Simulation summary

At the r2SCAN meta-GGA level, monoclinic Eu1 La1 Li1 S3 [#12] shows a nearest neighbours (Li–S) of 2.50 Å, a nearest neighbours (La–S) of 2.83 Å and a nearest neighbours (Eu–S) of 3.00 Å.
At the r2SCAN meta-GGA level, hexagonal Gd1 Pd1 Sb1 [#186] shows a nearest neighbours (Pd–Sb) of 2.76 Å and a nearest neighbours (Gd–Pd) of 2.95 Å.
According to r2SCAN meta-GGA, La3Ni2Si2N3 [I4/mmm] has a nearest neighbours (Si–N) of 1.76 Å, a nearest neighbours (Ni–Si) of 2.27 Å and a nearest neighbours (La–N) of 2.49 Å.
At the r2SCAN meta-GGA level, monoclinic As1 P2 S3 Th6 [#12] shows a nearest neighbours (Th–S) of 2.87 Å, a nearest neighbours (Th–P) of 2.89 Å and a nearest neighbours (Th–As) of 2.95 Å.
At the r2SCAN meta-GGA level, orthorhombic Al10 Pr1 Ru2 [#63] shows a nearest neighbours (Ru–Al) of 2.57 Å, a nearest neighbours (Al–Al) of 2.62 Å and a nearest neighbours (Pr–Al) of 3.18 Å.
According to r2SCAN+rVV10, BaCuSb [P-6m2] has a nearest neighbours (Cu–Sb) of 2.62 Å and a nearest neighbours (Ba–Cu) of 3.56 Å.
At the r2SCAN meta-GGA level, Ca2PdAl6 [P-3m1] shows a nearest neighbours (Pd–Al) of 2.63 Å and a nearest neighbours (Ca–Al) of 3.14 Å.
At the r2SCAN+rVV10 level, monoclinic Na2 Pu1 Sb1 Se4 [#10] shows a nearest neighbours (Sb–Se) of 2.88 Å, a nearest neighbours (Pu–Se) of 2.91 Å and a nearest neighbours (Na–Se) of 2.99 Å.
According to r2SCAN meta-GGA, trigonal O9 Pa1 Sr3 Ti2 [#164] has a nearest neighbours (Ti–O) of 1.98 Å, a nearest neighbours (Pa–O) of 2.15 Å and a nearest neighbours (Sr–O) of 2.68 Å.
At the r2SCAN meta-GGA level, tetragonal Mn3 N1 Ta3 [#109] shows a nearest neighbours (Ta–N) of 2.16 Å and a nearest neighbours (Mn–Mn) of 2.38 Å.
According to r2SCAN+rVV10, orthorhombic Ga4 I5 Tl1 [#71] has a nearest neighbours (Ga–I) of 3.21 Å and a nearest neighbours (Tl–I) of 3.31 Å.
At the r2SCAN meta-GGA level, cubic Au1 Cu4 Dy1 [#216] shows a nearest neighbours (Cu–Cu) of 2.47 Å, a nearest neighbours (Cu–Au) of 2.92 Å and a nearest neighbours (Dy–Cu) of 2.92 Å.